Within rigid-ion Morse (force field), orthorhombic Mg3Zn5O8 [#44] (biaxially strained by +0.75% in the (010) plane) is found to have a volume of 12.4 Å³ per atom.
tetragonal NiPtAgAl [#99] was studied in PBE, where its volume equals 14.5 Å³ per atom.
Within r2SCANh, ScGe2SbSe5 [P3m1] is found to have a calculated smallest direct gap of 1.183 eV.
tetragonal TiNbRu2 [#123] was studied in PET-MAD-S 1.6 (machine-learned potential) (remark: without LO-TO splitting), where its highest zone-center phonon equals 276 cm⁻¹.
Within PBEsol, monoclinic Hf2Zr5CN6 [#8] (biaxially strained by -2.4% in the (001) plane) is found to have a lattice constant a of 13.71 Å, a lattice constant b of 3.140 Å, a lattice constant c of 8.002 Å, a density of 9.416 g/cm³, a mean distance to the nearest neighbour of 2.219 Å and a shortest distance from Zr to its first shell of neighbours of 2.222 Å.
Within PBE, cubic perovskite BaZrO3 is found to have an electron effective mass of 0.50 electron masses.
Within RPBE, rhombohedral Ni2HfMnO6 [#146] (remark: not the ground state; doubtful) is found to have a volume of 10.8 Å³ per atom.
tetragonal IrZrP2 [#129] was studied in SevenNet-0 (machine-learned potential), where its lowest optical phonon at the zone centre (negative if imaginary) equals 47.09 cm⁻¹.
Within PBEsol, rhombohedral MnFeCo3Pt3 [#166] (remark: doubtful) is found to have a magnetic moment of 1.50 μB per atom.
cubic ZnCd3Te4 [#215] (under uniaxial strain of -1.2% in the [110] direction) was studied in MACE-MPA-0 (machine-learned potential), where its volume equals 34.8 Å³ per atom.
rhombohedral SnZrSe3 [#160] was studied in PBEsol, where its formation energy equals -0.79 eV per atom.
Within PBEsol, B2 MgAg (under 4 GPa pressure) is found to have a density of states within about 0.2 eV of the Fermi level of 0.277 states/eV per atom, a mean Fermi velocity of 12.97 10⁵ m/s and a melting point of 1342 K. Experimentally, MgAg (Pm-3m) at ambient pressure has a melting point of 820 °C.
Within LDA, trigonal InAl2Sb3 [#156] is found to have a calculated band gap of 0.00 eV.
Within PET-MAD-S 1.6 (machine-learned potential), trigonal AgCu2Au [#156] (biaxially strained by +1.2% in the (10-10) plane) is found to have an energy relative to the unstrained cell of 2.067 meV/atom and a mean in-plane stress, positive in tension of 1.799 GPa.
Within SevenNet-0 (machine-learned potential), trigonal RuCu9Al2 [#164] (under 10 GPa pressure) is found to have a volume of 11.7 Å³ per atom.
Within PBE, cubic CdZnSc4O8 [#216] is found to have a formation energy of -2.87 eV per atom.
Within PET-OMat-S (machine-learned potential), tetragonal Sr2FeO3Cl [#129] (+3% strain along [110], no Poisson relaxation) is found to have an energy relative to the unstrained cell of 7.543 meV/atom and a uniaxial stress, positive in tension of 4.768 GPa.
Within PET-MAD-S 1.6 (machine-learned potential), monoclinic HgBe5Te6 [#8] is found to have a volume of 24.5 Å³ per atom.
wurtzite AlP [P63mc] was studied in GFN1-xTB (tight binding), where its transverse speed of sound in a polycrystal equals 4.075 km/s and its elastic Debye temperature equals 485.4 K. When AlP (F-43m) is measured, the Debye temperature is 687 K (300 K).
tetragonal PbSiGe2 [#115] (under uniaxial strain of -3% in the [110] direction) was studied in PBEsol, where its lattice constant a equals 4.111 Å, its lattice constant c equals 24.27 Å, its density equals 6.168 g/cm³, its mean distance to the nearest neighbour equals 2.513 Å, its shortest distance from Ge to its first shell of neighbours equals 2.437 Å and its longest distance from Ge to its first shell of neighbours equals 2.687 Å.
Al3As2Sb [P3m1] (+0.5% biaxial strain in the (0001) plane) was studied in SevenNet-0+D3(BJ) (machine-learned potential), where its lowest optical phonon at the zone centre (negative if imaginary) equals 27.56 cm⁻¹.
Within PBE, orthorhombic TiWCu2 [#25] (with the lattice vectors of TiTaCu2) is found to have a density of states within about 0.2 eV of the Fermi level of 0.849 states/eV per atom and a mean Fermi velocity of 3.553 10⁵ m/s.
monoclinic Na2In2GeS6 [#9] (+1.6% strain along [001], no Poisson relaxation) was studied in PBEsol, where its mean distance to the nearest neighbour equals 2.411 Å, its shortest distance from Ge to its first shell of neighbours equals 2.219 Å and its longest distance from Ge to its first shell of neighbours equals 2.244 Å.
CdI2-type HfS2 was studied in LDA, where its lowest optical phonon at the zone centre (negative if imaginary) equals 155.3 cm⁻¹.